Computed values

| compound | space group | method | cell volume per atom [Å³/atom] |
|---|---|---|---|
| vanadium copper nitride V₃CuN | #221 | LDA | 11 |
| magnesium hafnium nitride MgHfN₂ | #141 | r²SCAN | 11 |